Calculations on Cu2GeTeS2 (space group No. 9) (elements: metals) with r2SCAN meta-GGA yield a lowest formation energy of an AB + BA antisite defect pair of 0.69 eV.